Simulation summary

Crystal & Space group & Method & Remark & Energy of mixing from SnGeTe3 and PbGeTe3 in the P-31m structure [meV/atom] \\
\hline
trigonal SnPbGe$_2$Te$_6$ & #149 & LAK & doubtful: it includes the strain energy of another functional's geometry & -38.55 \\